DFT results

Compound, Space group, Theory, Result
H₂InI₂Br₃, #1, MACE-MPA-0+D3(BJ) (machine-learned potential), Hill shear modulus 4.03 GPa; Young's modulus (Voigt–Reuss–Hill average) 9.92 GPa; highest phonon frequency at q = 0 for the cell used in the calculation 1852 cm-1; ΔH_mix relative to H₂InI₅ (P1) and H₂InBr₅ (P1) 6.615 meV atom⁻¹; Poisson's ratio (Voigt–Reuss–Hill average) 0.230
Al₂Ga₂N₃P, #35, r²SCAN, Hill shear modulus 92.47 GPa; Young's modulus (Voigt–Reuss–Hill average) 232.0 GPa; Poisson's ratio (Voigt–Reuss–Hill average) 0.255; Vickers hardness HV from an empirical formula 13.96 GPa; vL (polycrystal) 8.118 km/s